Calculated properties

At the r²SCAN+rVV10//rev-vdW-DF2 level, cyclo[CCCHCHCHCH](ads) + O(ads) → cyclo[CCCCHCHCH](ads) + OH(ads) on Ir(211) (remark: the same calculation in rev-vdW-DF2 missed its lab check; the barrier may be too low, as DFT didn't follow the whole path) shows an activation energy E$_{a}$ (reference: reactants adsorbed separately) of 1.92 eV.
At the RPBE//rev-vdW-DF2 level, the surface step NH$_{3}$* + I* ⟶ NH$_{2}$* + HI* on tetragonal MoSi$_{2}$(112) terminated by Si (remark: a lower minimum lies just before the saddle) shows an activation energy E$_{a}$ (reference: reactants adsorbed separately) of 1.27 eV.
At the RPBE//rev-vdW-DF2 level, CH$_{3}$CH* + O* -> CH$_{2}$CH* + OH* on Mo (111) shows an activation energy E$_{a}$ (reference: reactants adsorbed separately) of 0.96 eV.
At the r²SCAN+rVV10//rev-vdW-DF2 level, cyclo[CH(O)CH$_{2}$CH$_{2}$CHCHCH](ads) + O(ads) → cyclo[CCHCH(O)CH$_{2}$CH$_{2}$CH](ads) + OH(ads) on Ru(0001) (remark: the same calculation in rev-vdW-DF2 missed its lab check) shows an activation energy E$_{a}$ (reference: reactants adsorbed separately) of 1.77 eV.
According to RPBE//rev-vdW-DF2, CH$_{3}$CH(CH)NC(CH$_{3}$)NCH(CH)CH$_{3}$* + O* -> CH$_{3}$CH(C)NC(CH$_{3}$)NCH(CH)CH$_{3}$* + OH* on Co (0001) has an activation energy E$_{a}$ (reference: reactants adsorbed separately) of 1.30 eV.
At the optB88-vdW//rev-vdW-DF2 level, the surface step TiI₄* + AlCl₂* → AlCl₂I* + TiI₃* on the aluminum-terminated (110) face of Al₃Ti (remark: the same calculation in rev-vdW-DF2 missed its lab check) shows an activation energy E$_{a}$ (reference: reactants adsorbed separately) of 0.22 eV.
According to rev-vdW-DF2, the reaction cyclo[C(O)CH2CHCHCHCHCH2CH]* + O* → cyclo[C(O)CH2CHCHCHCHCHCH]* + OH* on Cu(111) (remark: this method missed its lab check) has an activation energy E$_{a}$ (reference: reactants adsorbed separately) of 0.41 eV.
According to r²SCAN+rVV10//rev-vdW-DF2, cyclo[C(C)CHCHCHCH](ads) + O(ads) → cyclo[C(C)CCHCHCH](ads) + OH(ads) on Rh(111) (remark: the same calculation in rev-vdW-DF2 missed its lab check; the slab's lower magnetic state isn't used) has an activation energy E$_{a}$ (reference: reactants adsorbed separately) of 1.83 eV.
According to optB88-vdW//rev-vdW-DF2, the reaction Mo(N(CH3)2)2(NH2)* + H* → Mo(N(CH3)2)(NH2)* + HN(CH3)2* on Mo/N-terminated β-Mo2N(001) (remark: the same calculation in rev-vdW-DF2 missed its lab check; the saddle is only one stage's, and another may be higher; DFT didn't follow the whole path) has an activation energy E$_{a}$ (reference: reactants adsorbed separately) of 1.57 eV.
At the RPBE//rev-vdW-DF2 level, CH$_{3}$N(C)CH$_{2}$* + O* -> CH$_{3}$N(C)CH* + OH* on Ni (111) shows an activation energy E$_{a}$ (reference: reactants adsorbed separately) of 1.31 eV.
At the rev-vdW-DF2 level, the reaction TiCl4* + SiH3* → TiCl3* + SiH3Cl* on Si-terminated TiSi(210) (axes b < c < a) (remark: this method missed its lab check) shows an activation energy E$_{a}$ (reference: reactants adsorbed separately) of 0.85 eV.
According to RPBE//rev-vdW-DF2, the reaction H2O* + Br* → HBr* + OH* on Si-terminated Mo3Si(110) has an activation energy E$_{a}$ (reference: reactants adsorbed separately) of 0.81 eV.
At the optB88-vdW//rev-vdW-DF2 level, the reaction ScCl2* + H* → ScCl* + HCl* on Al/Sc-terminated Al3Sc(111) (remark: the same calculation in rev-vdW-DF2 missed its lab check; only an estimate, as no saddle converged) shows an activation energy E$_{a}$ (reference: reactants adsorbed separately) of 2.90 eV.
According to RPBE//rev-vdW-DF2, the step TaCl$_{5}$* + Al* → TaCl$_{4}$* + AlCl* on Al$_{3}$Ta(110) with Al termination (remark: a lower path, on which other bonds change too, may exist) has an activation energy E$_{a}$ (reference: reactants adsorbed separately) of 1.07 eV.
At the RPBE//rev-vdW-DF2 level, the reaction of an adsorbed chlorine atom with Si$_{3}$H$_{8}$* to produce surface-bound SiH$_{3}$SiH$_{2}$SiH$_{2}$ and HCl species on the Si-terminated C49-TiSi$_{2}$(021) facet (unit cell with a < c < b) (remark: an adsorbate has partly split) shows an activation energy E$_{a}$ (reference: reactants adsorbed separately) of 1.64 eV.
At the RPBE//rev-vdW-DF2 level, the elementary step *SiCl + *H → *HCl + *Si on the Si-terminated (011) surface of PtSi (b < a < c setting) shows an activation energy E$_{a}$ (reference: reactants adsorbed separately) of 1.91 eV.
According to r²SCAN+rVV10//rev-vdW-DF2, the reaction NbCp2* + H* → Nb(Cp)* + CpH* on Si-terminated NbSi2(10-12) (remark: the same calculation in rev-vdW-DF2 missed its lab check; a lower path, on which other bonds change too, may exist; the barrier may be far too high, as the path may not begin at the reactant's lowest pose; only an estimate, as no saddle converged) has an activation energy E$_{a}$ (reference: reactants adsorbed separately) of 1.74 eV.
According to optB88-vdW//rev-vdW-DF2, the reaction H$_{2}$O* + I* → HI* + OH* on the Ni/Si-terminated NiSi(111) surface (remark: the same calculation in rev-vdW-DF2 missed its lab check) has an activation energy E$_{a}$ (reference: reactants adsorbed separately) of 0.55 eV.
According to optB88-vdW//rev-vdW-DF2, H$_{2}$(ads) + F(ads) → HF(ads) + H(ads) on Al-terminated RuAl(100) (remark: the same calculation in rev-vdW-DF2 missed its lab check; the top lies below the separated reactants or products) has an activation energy E$_{a}$ (reference: reactants adsorbed separately) of 1.52 eV.
At the optB88-vdW//rev-vdW-DF2 level, the reaction Co(Cp)* + H* → Co* + CpH* on Co/Si-terminated CoSi(100) (remark: the same calculation in rev-vdW-DF2 missed its lab check; the saddle is only one stage's, and another may be higher; DFT didn't follow the whole path) shows an activation energy E$_{a}$ (reference: reactants adsorbed separately) of 3.05 eV.
According to r²SCAN+rVV10//rev-vdW-DF2, AlH(CH$_{3}$)$_{2}$(ads) + TiCl$_{4}$(ads) → AlH(CH$_{3}$)$_{2}$Cl(ads) + TiCl$_{3}$(ads) on Al-terminated γ-TiAl(110) (remark: the same calculation in rev-vdW-DF2 missed its lab check; the slab's lower magnetic state isn't used) has an activation energy E$_{a}$ (reference: reactants adsorbed separately) of 1.13 eV.
According to RPBE//rev-vdW-DF2, the reaction CuCl* + Al* → AlCl* + Cu* on Al-terminated θ-CuAl2(001) precovered with 15.7 Al per nm² (1.46 nm² cell) (remark: the surface itself rearranges; an adsorbed state may be short-lived; it may split as it lands; the barrier may be too low, as DFT didn't follow the whole path; only an estimate, as no saddle converged) has an activation energy E$_{a}$ (reference: reactants adsorbed separately) of 0.41 eV.
According to RPBE//rev-vdW-DF2, the reaction step RhF$_{6}$* + Al(N(CH$_{3}$)$_{2}$)3* → RhF$_{5}$* + Al(N(CH$_{3}$)$_{2}$)3F* on RhAl(110) with both Al and Rh in the terminating layer (remark: the path may rise further; a lower minimum lies just before the saddle; only an estimate, as no saddle converged; further bonds break past the saddle; the top lies below the separated reactants or products) has an activation energy E$_{a}$ (reference: reactants adsorbed separately) of -0.77 eV.
According to rev-vdW-DF2, the reaction Al(CH3CH(CH2)CH3)3* + NiCl2* → Al(CH3CH(CH2)CH3)3Cl* + NiCl* on Al/Ni-terminated NiAl(110) (remark: this method missed its lab check; DFT didn't follow the whole path) has an activation energy E$_{a}$ (reference: reactants adsorbed separately) of 0.75 eV.